CsCeS2 in P63/mmc | r2SCAN+rVV10 | m* of holes parallel to the (001) plane 24 m0
LaVF6 in Fm-3m | r2SCAN+U | valence band effective density of states Nv at 300 K 1.7e+21 cm^-3 | energy separation to the next valence band of the same spin 0.00 eV